{"formula": "Nb3SnSe5S3", "case": "isolated sheet", "xc": "WC", "work function [eV]": 5.2}
{"formula": "NbNi3", "sg": "Pmmn", "case": "(100) facet, 8.4 Å film", "xc": "LDA", "work function [eV]": 4.6}
{"formula": "rammelsbergite (NiAs2)", "sg": "Pnnm", "case": "(001) surface, 8.9 Å film", "xc": "PBEsol", "work function [eV]": 4.9}
{"formula": "TiPtSi2", "sg": "Pmn21", "case": "(100) facet, 6.0 Å film", "xc": "PBE", "work function [eV]": 4.6}